## scandium at the Σ13 (510)[001] symmetric tilt boundary of body-centered cubic Mo, solute on the Mo site 1.6 Å away from the interface plane, boundary area of 0.76 nm² per solute atom
r2SCAN results
remark: this method missed its lab check
segregation energy from a substitutional site in bulk Mo (negative if bound): -0.06 eV